r2SCAN meta-GGA run on Sn segregated to the Ir(111)/Ru(0001) coherent interface, on the Ir site 1.1 Å from the interface, 1 solute atom per 0.77 nm², 1:1 surface cell match, 0° rotation, Ru strained by 0.5% and 0.5% (remark: not checked against measurements; an idealized interface, with no sites tried inside the Ru) finished: ΔE_seg (bulk Ir substitutional reference, negative = exothermic segregation) = 0.20 eV
r2SCAN meta-GGA run on Mo at the Σ9 (221)[1-10] symmetric tilt grain boundary in fcc Ir, substituting for Ir 0.6 Å from the boundary plane, one solute atom per 0.89 nm² (remark: this method missed its lab check) finished: ΔE_seg (bulk Ir substitutional reference, negative = exothermic segregation) = 0.39 eV
RPBE run on Si at the coincidence interface of Ir(111) with Al-terminated α-Al2O3(0001), one solute atom per 0.77 nm², matched at 3:1 surface cells, rotated by 30°, Al2O3 strained by -1.1% and -1.1% (remark: not checked against measurements; an idealized interface, with no sites tried inside the Al2O3; the cell's two interfaces act on each other across the thin layer) finished: segregation energy at the most stable site, relative to a substitutional site in bulk Ir (negative = favorable segregation) = -1.58 eV
r2SCAN meta-GGA run on ruthenium segregated at the Ir(111)∥TiN(001) coincidence interface, area per solute 1.02 nm², supercell with 16:11 surface cells, rotation angle 4.3°, in-plane strains in TiN of 3.6% and 0.3% (remark: not checked against measurements; an idealized interface, with no sites tried inside the TiN) finished: segregation energy at the most stable site, relative to a substitutional site in bulk Ir (negative = favorable segregation) = 0.01 eV
r2SCAN meta-GGA run on Ti at the Ir(111)/N-terminated wurtzite AlN(000-1) coincidence interface, substituting on the most compressed Ir site, one solute atom per 0.77 nm², matched at 4:3 surface cells, rotated by 30°, AlN strained by 1% and 1% (remark: not checked against measurements; an idealized interface, with no sites tried inside the AlN) finished: ΔE_seg (bulk Ir substitutional reference, negative = exothermic segregation) = 0.23 eV
r2SCAN+rVV10 run on Ru at the Ir(111)/bilayer graphene coincidence interface, one solute atom per 0.83 nm², matched at 13:16 surface cells, rotated by 13.9°, graphene strained by -0.5% and -0.5% (remark: not checked against measurements; an idealized interface, with no sites tried inside the graphene) finished: segregation energy at the most stable site, relative to a substitutional site in bulk Ir (negative = favorable segregation) = -0.11 eV
r2SCAN meta-GGA run on Ru at the coincidence interface of Ir(111) with Si-terminated 3C-SiC(111), substituting on the most open Ir site, one solute atom per 0.77 nm², matched at 4:3 surface cells, rotated by 30°, SiC strained by 1.9% and 1.9% (remark: not checked against measurements; an idealized interface, with no sites tried inside the SiC) finished: ΔE_seg (bulk Ir substitutional reference, negative = exothermic segregation) = 0.05 eV